Compound & Space group & Case & Method & Remark & Result \\
\hline
HfCo2 & Fd-3m & - & r²SCAN & - & electronic DOS in a window of about ±0.2 eV centered on the Fermi energy 0.481 states/eV per atom; spin polarisation near the Fermi level 2.45 %; largest local magnetic moment (spin contribution) 1.222 Bohr magnetons \\
MgZnHgTe3 & Imm2 & +2% biaxial strain in the (001) plane & r²SCAN & - & effective mass of electrons 0.10 m_e \\
MgSnN2 & P-6m2 & - & WC & doubtful & electronic DOS in a window of about ±0.2 eV centered on the Fermi energy 0.054 states/eV per atom \\
InGa3Al2N6 & P3m1 & - & PBE+D3(BJ) & - & theoretical E_gap 1.07 eV \\